Calculated properties

monoclinic polymorph of ZrO$_2$ (space group P21/c), in-plane cell vectors of the polar phase's (011) plane scaled by -2% biaxial strain, own orientation of lowest energy / r2SCAN+rVV10 (remark: not checked against measurements) / total energy difference with respect to the Pca2_1 ferroelectric film -31.6 meV per formula unit
Gd-doped antipolar orthorhombic Pbca HfO$_2$ with 12.5% Gd on the cation sites and 3.12% charge-compensating O vacancies on the O sites, epitaxially strained to the (111) plane of the polar phase at -2% biaxial strain, in its own lowest-energy orientation, single Hf$_{28}$Gd$_4$O$_{62}$ SQS / r2SCAN (remark: not checked against measurements) / total energy difference with respect to the Pca2_1 ferroelectric film 4.1 meV per formula unit
Ca-doped antipolar orthorhombic Pbca Hf$_{0.5}$Zr$_{0.5}$O$_2$ with 6.25% Ca on the cation sites and 3.12% charge-compensating O vacancies on the O sites, epitaxially strained to the (111) plane of the polar phase at -2% biaxial strain, in its own lowest-energy orientation, single Hf$_{15}$Zr$_{15}$Ca$_2$O$_{62}$ SQS / r2SCAN (remark: not checked against measurements) / total energy difference with respect to the Pca2_1 ferroelectric film -21.1 meV per formula unit
monoclinic P21/c ZrO$_2$ doped with 6.25% Sn on the cation sites, epitaxially strained to the (111) plane of the polar phase at -2% biaxial strain, in its own lowest-energy orientation, single Zr$_{30}$Sn$_2$O$_{64}$ SQS / r2SCAN (remark: not checked against measurements; the monoclinic phase is strongly distorted) / total energy difference with respect to the Pca2_1 ferroelectric film -18.9 meV per formula unit